We ran rev-vdW-DF2 on bare cubic TaN(100), distorted (remark: a soft, vacancy-free slab, unlike the real crystal) and found that its E<sub>d</sub> − E<sub>F</sub> (outermost-layer Ta atoms) is 0.46 eV.